Crystal & System & Method & Remark & Result \\
\hline
complex of one oxygen vacancy and 2 hydrogen atoms near the a-Al2O3/a-InGa3Zn2O8 interface & a-Al2O3 side of interface 1, d = 1.2 Å & r²SCAN & one site in one model; the glass itself may hold the carrier; the passivant doesn't stay bonded at the defect; includes a wider rearrangement of the stack; its depth differs with its charge; the same calculation in HSE06 missed its lab check & (+4/+2) charge transition level above the a-InGa3Zn2O8 VBM 1.59 eV \\
H interstitial near the amorphous HfO2/amorphous InGa3Zn2O8 interface & z = 4.9 Å into a-InGa3Zn2O8 (z = 0 at interface 1), nearest bonded atoms 1 O at q = +1, 1 Ga and 1 Zn at q = -1 & TASK & one site in one model; a metastable level in HSE06; the glass itself may hold the carrier; a charge may be bound only by the small cell; the same calculation in HSE06 missed its lab check & (0/-1) charge transition level above the a-InGa3Zn2O8 VBM 0.57 eV \\